Calculated properties

r2SCAN+rVV10 predicts that one H2 molecule in densified amorphous SiO$_2$ network (at the transition state in the bottleneck of one simulation cell, within a ring of 6 Si and 6 O, centered 1.82 Å from the nearest atom of the unperturbed glass, shortest contact H···O 2.25 Å) (remark: the glass is a bond-switching model) has a rigid-host harmonic ω$_{max}$ of the guest of 4490 cm-1, a 2nd highest harmonic frequency of the guest (host atoms fixed) of 870 cm-1, a 3rd highest harmonic frequency of the guest (host atoms fixed) of 630 cm-1, a harmonic wavenumber ν̃ of the 4th highest guest mode in a rigid glass matrix of 580 cm-1 and a harmonic wavenumber ν̃ of the 5th highest guest mode in a rigid glass matrix of 360 cm-1.
r2SCAN+rVV10 gives one HF molecule in organosilicate glass (SiCOH) in porous form (methyl:Si = 2:3, cell formula Si$_{27}$C$_{18}$O$_{45}$H$_{54}$) (saddle point at one cell's diffusion bottleneck, centred 2.18 Å from the closest atom of the pristine glass, with a shortest contact of 2.25 Å (H–H)) (remark: the glass is a bond-switching model; a lower path may be missing) a rigid-host harmonic ω$_{max}$ of the guest of 3940 cm-1, a 2nd highest harmonic frequency of the guest (host atoms fixed) of 430 cm-1, a 3rd highest harmonic frequency of the guest (host atoms fixed) of 120 cm-1, a harmonic wavenumber ν̃ of the 4th highest guest mode in a rigid glass matrix of 90 cm-1 and a harmonic wavenumber ν̃ of the 5th highest guest mode in a rigid glass matrix of 80 cm-1.
r2SCAN+rVV10 predicts that one Kr atom in B- and P-doped silica glass with B:P:Si = 3:2:14 (simulated as Si$_{28}$B$_6$P$_4$O$_{75}$) (transition state at the bottleneck of one simulation cell, in a ring of 7 Si, 1 B, 3 P and 11 O atoms, centered 2.3 Å from the nearest atom of the unperturbed glass, shortest contact Kr–O 2.76 Å) (remark: the glass is a bond-switching model) has a rigid-host harmonic ω$_{max}$ of the guest of 170 cm-1 and a 2nd highest harmonic frequency of the guest (host atoms fixed) of 80 cm-1.
r2SCAN+rVV10 gives one CO2 molecule in a-SiCN:H (39 at.% H, Si$_{36}$N$_{22}$C$_{28}$H$_{54}$) (at the saddle point of the hop through one cell's limiting aperture, centered 1.96 Å from the closest atom of the undeformed glass, nearest contact C–H 2.12 Å) (remark: the glass is a bond-switching model; for the intact gas, which may also react with the glass) a harmonic wavenumber ν̃ of the 7th highest guest mode in a rigid glass matrix of 130 cm-1 and a harmonic wavenumber ν̃ of the 8th highest guest mode in a rigid glass matrix of 120 cm-1.
r2SCAN+rVV10 predicts that one NH3 molecule in Si$_{40}$O$_{40}$N$_{18}$C$_{10}$H$_{14}$ model of amorphous SiOCN with 11 at.% hydrogen (at one cell's bottleneck, in a ring of 8 Si, 2 C, 1 N and 5 O atoms, centred 2.22 Å from the nearest atom of the undisturbed glass, closest contact H to N 1.91 Å, at the transition state) (remark: the glass is a bond-switching model) has a harmonic wavenumber ν̃ of the 7th highest guest mode in a rigid glass matrix of 550 cm-1, a harmonic wavenumber ν̃ of the 8th highest guest mode in a rigid glass matrix of 430 cm-1, a harmonic wavenumber ν̃ of the 9th highest guest mode in a rigid glass matrix of 330 cm-1, a harmonic wavenumber ν̃ of the 10th highest guest mode in a rigid glass matrix of 300 cm-1 and a harmonic wavenumber ν̃ of the 11th highest guest mode in a rigid glass matrix of 200 cm-1.
r2SCAN+rVV10 gives one CH4 molecule in P-doped silica glass (PSG, atomic P/Si = 1/8, Si$_{32}$P$_4$O$_{74}$ supercell) (site of lowest insertion energy in one supercell, nearest atom of the unperturbed glass 3.19 Å from its center, tightest contact H–O 2.63 Å, thermal motion neglected) (remark: the glass is a bond-switching model) a harmonic wavenumber ν̃ of the 7th highest guest mode in a rigid glass matrix of 1310 cm-1, a harmonic wavenumber ν̃ of the 8th highest guest mode in a rigid glass matrix of 1310 cm-1, a harmonic wavenumber ν̃ of the 9th highest guest mode in a rigid glass matrix of 1300 cm-1, a harmonic wavenumber ν̃ of the 10th highest guest mode in a rigid glass matrix of 200 cm-1, a harmonic wavenumber ν̃ of the 11th highest guest mode in a rigid glass matrix of 150 cm-1 and a harmonic wavenumber ν̃ of the 12th highest guest mode in a rigid glass matrix of 110 cm-1.